{"formula": "a-Si0.7Ti0.3O2/4H-SiC interface", "xc": "r²SCAN with hybrid band edges", "remark": "a learned potential made the glass", "hole barrier height [eV]": 2.996}
{"formula": "Pd3Mn gate electrode on a-Al2O3", "xc": "r²SCAN with HSE06 band edges", "remark": "a learned potential made the glass; doubtful", "barrier height Φ_Bp [eV]": 3.506}
{"formula": "Mn3Hf on amorphous SiO2", "xc": "r²SCAN with HSE06 band edges", "remark": "a learned potential made the glass; doubtful", "barrier height Φ_Bp [eV]": 5.283}
{"formula": "crystalline Nb3Rh on amorphous ZrO2 with 2 O/nm² between them", "xc": "r²SCAN with HSE06 band edges", "remark": "a learned potential made the glass; doubtful", "barrier height Φ_Bp [eV]": 3.903}
{"formula": "IrPt gate electrode on a-ZrO2", "xc": "r²SCAN with HSE06 band edges", "remark": "a learned potential made the glass; doubtful", "barrier height Φ_Bp [eV]": 2.867}
{"formula": "crystalline Ti3MoC4 gate electrode on a-HfO2, with 2 interfacial O atoms per nm²", "xc": "r²SCAN with HSE06 band edges", "remark": "a learned potential made the glass; doubtful", "barrier height Φ_Bp [eV]": 2.715}
{"formula": "a-Sc0.7Si0.3O1.65/GaN interface", "xc": "r²SCAN with hybrid band edges", "remark": "a learned potential made the glass", "hole barrier height [eV]": 0.923}
{"formula": "crystalline Ir3Au on amorphous ZrO2 with 4.5 O/nm² between them", "xc": "r²SCAN with HSE06 band edges", "remark": "a learned potential made the glass; doubtful", "barrier height Φ_Bp [eV]": 2.23}
{"formula": "a-Zr0.6Tm0.4O1.8/4H-SiC interface", "xc": "r²SCAN with hybrid band edges", "remark": "a learned potential made the glass; 4f levels left out", "hole barrier height [eV]": 2.397}
{"formula": "Zr3Ag gate electrode on a-SiO2", "xc": "r²SCAN with HSE06 band edges", "remark": "a learned potential made the glass; doubtful", "barrier height Φ_Bp [eV]": 5.455}
{"formula": "crystalline V3HfC4 gate electrode on a-HfSiO4, with 2 interfacial O atoms per nm²", "xc": "r²SCAN with HSE06 band edges", "remark": "a learned potential made the glass; doubtful", "barrier height Φ_Bp [eV]": 3.549}
{"formula": "a-P2Zn2O7/4H-SiC interface", "xc": "r²SCAN with hybrid band edges", "remark": "a learned potential made the glass", "hole barrier height [eV]": 2.562}
{"formula": "largely disordered Sc gate electrode on a-HfO2, with 4.5 interfacial O atoms per nm²", "xc": "r²SCAN with HSE06 band edges", "remark": "a learned potential made the glass; doubtful", "barrier height Φ_Bp [eV]": 4.565}
{"formula": "a-Ti0.8B0.2O1.38N0.35/GaN interface", "xc": "r²SCAN with hybrid band edges", "remark": "a learned potential made the glass", "hole barrier height [eV]": 0.238}
{"formula": "crystalline Ru3Nb on amorphous ZrO2 with 4.5 O/nm² between them", "xc": "r²SCAN with HSE06 band edges", "remark": "a learned potential made the glass; doubtful", "barrier height Φ_Bp [eV]": 3.359}
{"formula": "Ti3Al(10-10) on top of Bi2Se3(0001)", "xc": "r²SCAN+rVV10 with HSE06 band edges", "remark": "this method failed a lab check: a barrier's change between two metals on one substrate", "barrier height Φ_Bp [eV]": 0.33}
{"formula": "a-B0.7Ca0.3O1.35/GaN interface", "xc": "r²SCAN with hybrid band edges", "remark": "a learned potential made the glass", "hole barrier height [eV]": 1.737}
{"formula": "crystalline V gate electrode on a-Al2O3, with 2 interfacial O atoms per nm²", "xc": "r²SCAN with HSE06 band edges", "remark": "a learned potential made the glass; doubtful", "barrier height Φ_Bp [eV]": 4.573}
{"formula": "crystalline Mo3VN4 gate electrode on a-ZrO2, with 2 interfacial O atoms per nm²", "xc": "r²SCAN with HSE06 band edges", "remark": "a learned potential made the glass; doubtful", "barrier height Φ_Bp [eV]": 3.595}
{"formula": "YZr gate electrode on a-Al2O3", "xc": "r²SCAN with HSE06 band edges", "remark": "a learned potential made the glass; doubtful", "barrier height Φ_Bp [eV]": 5.068}
{"formula": "crystalline Ir3Cu gate electrode on a-HfO2, with 2 interfacial O atoms per nm²", "xc": "r²SCAN with HSE06 band edges", "remark": "a learned potential made the glass; doubtful", "barrier height Φ_Bp [eV]": 2.663}
{"formula": "monolayer BiOI on Ti3C2Cl2", "xc": "r²SCAN+rVV10 with HSE06 band edges", "remark": "this method failed a lab check: a barrier's change between two contacts, against spectra", "barrier height Φ_Bp [eV]": 2.153}
{"formula": "crystalline Ru3Nb on amorphous HfO2 with 4.5 O/nm² between them", "xc": "r²SCAN with HSE06 band edges", "remark": "a learned potential made the glass; doubtful", "barrier height Φ_Bp [eV]": 3.376}
{"formula": "Re3W on amorphous ZrO2", "xc": "r²SCAN with HSE06 band edges", "remark": "a learned potential made the glass; doubtful", "barrier height Φ_Bp [eV]": 3.626}
{"formula": "Hf(0001) on top of PbClF(001)", "xc": "r²SCAN+rVV10 with HSE06 band edges", "remark": "this method failed a lab check: a barrier's change between two metals on one substrate", "barrier height Φ_Bp [eV]": 3.20}
{"formula": "crystalline Mo3HfN4 gate electrode on a-Al2O3, with 7 interfacial O atoms per nm²", "xc": "r²SCAN with HSE06 band edges", "remark": "a learned potential made the glass; doubtful", "barrier height Φ_Bp [eV]": 4.013}
{"formula": "amorphous Zr0.6Ti0.4O1.22N0.52 on GaN", "xc": "r²SCAN with hybrid band edges", "remark": "a learned potential made the glass", "hole barrier height [eV]": 0.043}
{"formula": "largely disordered AgPb gate electrode on a-ZrO2, with 7 interfacial O atoms per nm²", "xc": "r²SCAN with HSE06 band edges", "remark": "a learned potential made the glass; doubtful", "barrier height Φ_Bp [eV]": 2.873}
{"formula": "crystalline IrV gate electrode on a-HfSiO4, with 2 interfacial O atoms per nm²", "xc": "r²SCAN with HSE06 band edges", "remark": "a learned potential made the glass; doubtful", "barrier height Φ_Bp [eV]": 4.119}
{"formula": "crystalline HfMoC2 gate electrode on a-HfSiO4, with 7 interfacial O atoms per nm²", "xc": "r²SCAN with HSE06 band edges", "remark": "a learned potential made the glass; doubtful", "barrier height Φ_Bp [eV]": 4.346}
{"formula": "a-La0.7Si0.3O1.41N0.16/GaN interface", "xc": "r²SCAN with hybrid band edges", "remark": "a learned potential made the glass", "hole barrier height [eV]": 0.202}
{"formula": "Tl3Pt gate electrode on a-Al2O3", "xc": "r²SCAN with HSE06 band edges", "remark": "a learned potential made the glass; doubtful", "barrier height Φ_Bp [eV]": 4.513}